LaOs2Ga2C (lanthanum osmium gallium carbide) [P4/mmm] was studied in HSE, where its bulk modulus equals 178 GPa.